| formula | system | theory | remark | polarization P from ionic displacements and formal charges [μC/cm2] |
|---|---|---|---|---|
| rutile cell of 16 TiO2 formula units in which 2 Sc and 1 W occupy Ti sites | lowest arrangement found, stress-free, space group Cm, the ideal rutile cell's axes a ≤ b | r²SCAN+rVV10 | not checked against measurements; the rutile cell can't hold a distortion that may lower it; functionals disagree on how polar it is; the cell is polar, so this may be a frozen ferroelectric's response; undoped rutile TiO2 comes out much too soft; includes local shifts around the defects | 6.6 |